MACE-MPA-0 (machine-learned potential) gives NaLiTa2O6 (space group R3) a mean atomic volume of 13 Å^3/atom.